[r²SCAN+rVV10] rhombohedral La7GaCl12 (R-3, no. 148): field gradient Vzz (Ga) = 3.96 ×10²¹ V/m², field gradient's asymmetry (Ga) = 0.00, quadrupole coupling size (Ga) = 16.4 MHz, highest NQR line (Ga) = 8.18 MHz
[r²SCAN+U] cubic Ba2FeInO6 (Fm-3m, no. 225): nearest neighbours (Fe–O) = 1.91 Å, nearest neighbours (In–O) = 2.15 Å, nearest neighbours (Ba–O) = 2.87 Å